Simulation summary

CuSiN2 (P-6m2, No. 187)
functional: optB86b-vdW
computed band gap: 0.0 eV

IrAg3 (Cmmm, No. 65), 4 GPa
functional: vdW-DF-cx
density of states within about 0.2 eV of the Fermi level: 0.593 states/eV per atom
mean Fermi velocity: 5.478 10⁵ m/s

lead zirconium oxide (PbZrO3) (Pm-3m, No. 221), 5 GPa
functional: PET-MAD-S 1.6 (machine-learned potential)
bulk modulus: 191 GPa
expt.: PbZrO3 (orthorhombic perovskite, Pbam) at ambient pressure: bulk modulus 154 GPa

zinc silicon diphosphide (ZnSiP2) (P3m1, No. 156)
functional: PET-OMat-S (machine-learned potential)
lowest optical phonon at the zone centre (negative if imaginary): 84.33 cm⁻¹

Zr3SSe4Te (P3m1)
functional: PET-OMAD-S (machine-learned potential)
remark: doubtful: it includes the strain energy of another functional's geometry
formation energy: -1.3 eV/atom

WSe3 (P4/ncc)
functional: PBE+D3(BJ)
computed band gap: 0.3 eV

PbZnO2 (P4/nmm, No. 129), (001) in-plane biaxial strain of +1%
functional: DFT-r2SCAN
hole mass (harmonic mean over directions): 0.784 m_e

K4SbTaO6 (P3, No. 143), -1.5% uniaxial deformation along [0001]
functional: HSE06@PBE
computed smallest direct gap: 4.399 eV

NaYGe2O6 (P4/mmm, No. 123), 8 GPa
functional: HSE06@PBE
computed smallest direct gap: 4.152 eV

SnO, sheet, +1% biaxial strain in its plane
functional: DFT-PBEsol
remark: without LO-TO splitting
highest zone-center phonon frequency: 513 cm-1

Mo2CoNiSi2 (R-3m, No. 166)
functional: DFT-r2SCAN
density of states within about 0.2 eV of the Fermi level: 0.452 states/eV per atom
spin polarisation near the Fermi level: 28.59 %
largest spin moment on one atom: 1.456 μB

AgCuSn (I4/mmm, No. 139), +2.4% uniaxial deformation along [110]
functional: DFT (LDA)
computed band gap: 0.0 eV

AlB2N2P (Imm2, No. 44), (001) in-plane biaxial strain of -2.4%
functional: DFT-PBEsol
computed band gap: 0.0 eV

VMo4 (Fmmm, No. 69)
functional: r2SCAN+rVV10
density of states within about 0.2 eV of the Fermi level: 0.513 states/eV per atom

K2MgO2 (Immm, No. 71), lattice parameters set to K2PdO2 values
functional: SCAN
computed band gap: 1.4 eV

K2NaGaAs2 (Ibam, No. 72), -3% biaxial strain parallel to (001), zero out-of-plane strain
functional: SCAN
remark: doubtful
hole mass (harmonic mean over directions): 0.503 m_e